Simulation summary

Crystal & Space group & System & Method & avg. 1NN radial relaxation around the defect (+ outward, − inward) [angstrom] & Maximum host-atom displacement Δr$_{max}$ [angstrom] \\
\hline
ZnCsAs & P$\bar{6}$m2, #187 & neutral V$_{Cs}$ defect, 36-atom supercell & r²SCAN & -0.026 & 0.187 \\